DFT results

BaCaBi6 in Fm-3m by DFT-r2SCAN => magnetic moment 0.0 μB/atom
HgZn4Te3Se2 in P1 by r²SCAN+rVV10 => magnetic moment 0.0 μB/atom
Zr5CuGe3 in P63/mcm by DFT-r2SCAN => magnetic moment 0.0 μB/atom
Sb14Te3 in P-3m1 by r²SCAN+D4 => magnetic moment 0.0 μB/atom
Ta2NbS6 in C2/m by rev-vdW-DF2 => magnetic moment 0.0 μB/atom
Sb2SiO5 in P21 by HSEsol => magnetic moment 0.0 μB/atom
MgS in R3m by HSE06+D3 => magnetic moment 0.0 μB/atom
1T-TaS2 in P-3m1 by r²SCAN+rVV10 => magnetic moment 0.0 μB/atom
Y5Hf3N8 in R-3m by r²SCAN+rVV10 => magnetic moment 0.0 μB/atom
copper strontium tin selenide in Ama2 by DFT-r2SCAN => magnetic moment 0.0 μB/atom
Ti5Fe2Ru8Sn2Si3 in R-3m by r²SCAN+rVV10 => magnetic moment 0.0 μB/atom
NiPt2Ag2 in R-3m by r²SCAN+rVV10 (remark: the magnetic order is undecided) => magnetic moment 0.0 μB/atom